DFT results

rev-vdW-DF2 gives a neutral Sr vacancy in SrTiO3 [Amm2] (40-atom cell, from the pure elements) (remark: doubtful: it includes the strain energy of another functional's geometry) a formation energy E_f of 8.87 eV.